DFT-PBEsol gives GaTaO4 (I-4m2) a volume per atom of 12.2 Å^3/atom.
DFT-PBE gives YGaAlN3 (Cm) a volume per atom of 13.6 Å^3/atom.
DFT-PBEsol gives CsRbKCrF6 (F-43m) a volume per atom of 17.4 Å^3/atom.
PBEsol+D3(BJ) gives ordered InP$_{0.25}$As$_{0.5}$Sb$_{0.25}$ (Pmm2) a volume per atom of 27.9 Å^3/atom.
SevenNet-l3i5 (machine-learned potential) gives RuIr3O8 (Cmmm) a volume per atom of 11.0 Å^3/atom.
DFT-PBE gives SiGe (Pm) a volume per atom of 21.9 Å^3/atom.
DFT-PBEsol predicts that ordered YAl$_{0.5}$In$_{0.5}$N$_2$ (Pmm2) has a volume per atom of 12.5 Å^3/atom.
GFN1-xTB (tight binding) predicts that ordered Ga$_{0.5}$Al$_{0.5}$P (Pmc2$_1$) has a volume per atom of 21.9 Å^3/atom.
vdW-DF-C09 gives SnPb$_3$Ge$_4$Si$_4$ (P1) a volume per atom of 26.9 Å^3/atom.
DFT-PBE predicts that BaSrTi2O6 (Cm) has a volume per atom of 12.9 Å^3/atom.
DFT-PBEsol gives CoNiB$_2$ (C2/m) a volume per atom of 7.7 Å^3/atom.
DFT (LDA) gives Hf$_4$CN$_3$ (Pm-3m) a volume per atom of 11.3 Å^3/atom.